Q: What does LAK give for tetragonal MgNiO2 [P4/mmm, tetragonal]?
A: The magnetic moment is 0.5 μB/atom.

Q: What does HSEsol give for rhombohedral CsTmO2 [R-3m, rhombohedral] (lattice parameters set to RbTmO2 values)?
A: The magnetic moment is 0.5 μB/atom.

Task: estimate the PBEsol+SOC result for CrNi6Si [P4/mmm].
Answer: magnetic moment 0.2 μB/atom

Q: What does PBEsol+SOC give for PuIr2Si2 [P4/nmm] (remark: not the ground state)?
A: The magnetic moment is 0.9 μB/atom.